(2×1) Si(100) with Cl on every dimer atom, one each, etch step (*O)(*Si)(*SiCl)SiCl + Cl(g) → Si-Cl-Si, with the radical bridging the two atoms whose bond has parted (Cl• breaking the Si-Si dimer bond; O inserted in one of its back bonds), surface area of 1.18 nm² per cell
functional: HSE06-D3(BJ)//r²SCAN+rVV10
remark: not checked against measurements; the product isn't quite the equation's; without the halogen atom's spin-orbit coupling
minimum ΔE_rxn over the sites sampled (separated reactants → product): -1.95 eV

titanium diboride (#191), vacancy-mediated migration of Sc, substitutional on the Ti site, paired with V_Ti
functional: RPBE on r²SCAN geometries
remark: the same calculation in r2SCAN missed its lab check; may not be converged with the cell's size
Q at fixed vacancy concentration: 5.86 eV

reaction Ru(cymene)(tmm)* → Ru(cyclo[C(CH(CH3)2)CHCHC(CH2)CHCH])(tmm)* + H* on Ru(0001) precovered with 7.5 O per nm², 1.59 nm² cell, cymene: p-cymene, tmm: trimethylenemethane
functional: harmonic transition-state theory on r²SCAN+rVV10//rev-vdW-DF2
remark: the same calculation in rev-vdW-DF2 missed its lab check on clean surfaces' barriers; the barrier may be too high, as the path starts above the reactants' lowest state; any barrier to entering the layer is left out; may be too fast, as any rise to the separated fragments isn't counted
log10 γ (reaction probability per gas-phase collision with the surface, no blocking by the layer, 300 °C): 0.0

O vacancy with 2 N in place of 2 O beside it near the interface of amorphous Al2O3 on β-Ga2O3(-201), depth 1.1 Å in β-Ga2O3 (from interface 1)
functional: HSE06
remark: one site in one model; involves a charge at which two N have bonded as N2 or its anion; the defect moves or rebonds away from this site; this method missed its lab check
isotropic part of the 14N hyperfine tensor at the atom with the largest spin, charge state +5: 19.2 MHz

Ti at the Σ9 symmetric tilt boundary with GB plane (221) and tilt axis [1-10] in bcc W, areal solute density 1/0.90 nm⁻²
functional: r2SCAN
remark: only its sign was checked against measurements
effect of solute on work of separation, per solute atom, Rice-Wang (positive = cohesion-enhancing, negative = embrittling), ground-state solute site on either fracture surface: -0.58 eV
work of separation with solute minus that without, per area (solute at the most stable site of either fracture surface): -0.10 J m-2

NO* → N* + O* on Si/Ti-terminated Ti5Si3(0001)
functional: harmonic transition-state theory on rev-vdW-DF2
remark: this method missed its lab check on barriers; the program warned about an electronic state
200 °C forward rate constant, log10(k/s⁻¹): 11.0
300 °C forward rate constant, log10(k/s⁻¹): 11.4
400 °C forward rate constant, log10(k/s⁻¹): 11.6

ordered Hf0.5Zr0.5O2 (#7), substitutional W impurity at the Hf site neighboring H at an interstitial site, total spin moment of 1 μB in the 0 charge state and 2 μB in the -1 charge state, with a metastable structure in the 0 charge state
functional: HSE06 + one-dimensional multiphonon theory
remark: such values missed their lab check badly, and real capture can be far faster
σn (direct multiphonon, 300 K, q = 0): 1.1e-15 cm²
σn (direct multiphonon, 150 K, q = 0): 1.1e-15 cm²
σn (direct multiphonon, 450 K, q = 0): 1.3e-15 cm²
electron trapping coefficient at 300 K via direct multiphonon emission, trap charge state 0 prior to capture: 9.8e-09 cm³/s
apparent activation energy for thermally activated electron capture, from σn(T) near 300 K, capture at charge 0: 0.01 eV

fluorinated α-Al2O3(0001) with 10.2 F/nm², reaction Al(OH)2* + F* + H2O(g) → Al(OH)3* + HF(g) at a top Al atom (originally bonded to 3 F and 3 O), 1.37 nm² cell of a rebuilt version of the surface
functional: HSE06-D3(BJ)//r²SCAN+rVV10
remark: not checked against measurements; a state may be metastable; the surface has many rebuilt forms, and lower ones may exist
ligand uptake energy (negative = exothermic): -0.08 eV